First-principles data

| Crystal | Space group | Case | Method | Result |
|---|---|---|---|---|
| CdIn2S4 | Fd-3m | - | DD-r2SCANH with spin-orbit coupling | difference between the lowest direct and fundamental band gaps (E_dir − Eg) in DD-r2SCANH 0.12 eV |
| W3Al | Pm-3n | (310) surface | r²SCAN | WF 4.53 eV |
| orthorhombic FePd5 | Cmmm | - | r²SCAN | highest magnetic moment on any atom 3.59 μ_B; magnetisation μ0M 0.70 T; absolute DOS spin polarization at EF 66 %; FM stabilisation energy against the most favourable competing order 72 meV per magnetic atom |
| Ba2CdN2 | I4/mmm | (110) surface | r²SCAN | surface energy σ 0.39 J/m^2 |